Computed values

We ran DFT-r2SCAN on Ca2TbMgMn3As3O3 [P4/nmm] and found that its E_f is -1.95 eV/atom. We ran r2SCAN+rVV10 on monoclinic ScAl3N4(010) [wurtzite (11-20)] with a rhombohedral antimony telluride (0001) overlayer and found that its work of separation W_sep is 0.469 J m-2, its shortest interatomic distance across the interface is 2.93 Å and its interfacial dipole is 0.0551 eV. When orthorhombic bismuth metasilicate (100)/hexagonal gallium nitride (11-20) is calculated with r2SCAN+rVV10 with HSE06 band edges, the VBM of the film relative to the substrate is -0.831 eV and the CBM of the film relative to the substrate is -0.293 eV. When rhombohedral cadmium chloride (0001) with a B1 lanthanum bismuthide (100) overlayer is calculated with r2SCAN+rVV10 (remark: this method failed a lab check: work of separation), the work of separation W_sep is 0.259 J m-2. We ran r2SCAN+rVV10 on Pm-3m BaNbO3(110) on R-3c GaF3(10-14) and found that its shortest interatomic distance across the interface is 1.78 Å and its interfacial dipole is -2.81 eV. When Pnma ScAlO3(100) on P-4m2 AlInP2(100) [zincblende (110)] is calculated with r2SCAN+rVV10 with HSE06 band edges, the VBM of the film relative to the substrate is -2.68 eV and the CBM of the film relative to the substrate is 1.67 eV. We ran r2SCAN+rVV10 with HSE06 band edges on 4H-CdBr2(0001)/cubic barium selenide (100) and found that its VBM of the film relative to the substrate is -3.09 eV and its CBM of the film relative to the substrate is -1.87 eV. We ran HSE06 with spin–orbit coupling on the InGaN (In fraction 0.125)–gallium nitride heterointerface (substrate: In0.125Ga0.875N(0001)) and found that its CBM of the second layer relative to the first layer is 0.291 eV, its computed E_g(first layer) is 2.69 eV and its computed E_g(second layer) is 3.04 eV. We ran DFT-r2SCAN on Mg2Pd2Si [C2/c] and found that its shear modulus of elasticity is 29 GPa and its E is 79 GPa. We ran r2SCAN+rVV10 on monoclinic gallium(III) selenide (010) with a rhombohedral calcium cyanamide (11-20) overlayer and found that its work of separation W_sep is 0.729 J m-2, its shortest interatomic distance across the interface is 1.94 Å and its interfacial dipole is -1.33 eV. When P63/mmc BN(0001) on Pnma SrCO3(100) is calculated with r2SCAN+rVV10, the work of separation W_sep is 0.349 J m-2, the shortest interatomic distance across the interface is 2.74 Å and the interfacial dipole is -0.0990 eV. When tetragonal yttrium disilicide (001) deposited on tetragonal InGaAs2(100) [zincblende (110)] is calculated with r2SCAN+rVV10 with HSE06 band edges (remark: this method failed a lab check: a barrier's change between two metals on one substrate), the Schottky barrier Φ_n is 0.164 eV and the Schottky barrier Φ_p is 0.395 eV. We ran r2SCAN+rVV10 with HSE06 band edges on I41/a CaWO4(001) on I4/mmm CaO2(001) and found that its VBM of the film relative to the substrate is -2.25 eV and its CBM of the film relative to the substrate is -1.77 eV. We ran r2SCAN+rVV10 with HSE06 band edges on a Nb2CS2 contact to ML titanium trisulfide (remark: this method failed a lab check: a barrier's change between two contacts, against spectra) and found that its Schottky barrier Φ_n is 0.867 eV and its Schottky barrier Φ_p is 0.248 eV. We ran HSE06 with spin–orbit coupling on In0.5625Ga0.4375As/In0.4375Al0.4375Ga0.125As0.3125P0.6875 on InP(001) and found that its VBM of the first layer relative to the second layer is 0.375 eV and its computed E_g(first layer) is 0.601 eV. We ran r2SCAN+rVV10 with HSE06 band edges on antifluorite diiridium phosphide (100) deposited on t-ZrO2(001) (remark: this method failed a lab check: a barrier's change between two metals on one substrate) and found that its Schottky barrier Φ_n is 1.90 eV and its Schottky barrier Φ_p is 3.79 eV.